Simulation summary

Within optB88-vdW//rev-vdW-DF2, atomic H adsorbed on Ru(0001) precovered with 1.3 chd per nm² (1.59 nm² cell, chd: 1,3-cyclohexadiene) (remark: the same calculation in rev-vdW-DF2 missed its lab check on clean surfaces; the search may have missed a lower arrangement of the layer) is found to have a ΔE_form, H2(g) reference of -0.52 eV. Within r2SCAN+rVV10//rev-vdW-DF2, Mo(NO)/Mo(110) (remark: the same calculation in rev-vdW-DF2 missed its lab check; a ligand is bound by another atom than usual; some starts fell apart, so it may be short-lived) is found to have a formation energy relative to Mo(s), NH3(g), H2O(g) and H2(g) of 1.71 eV.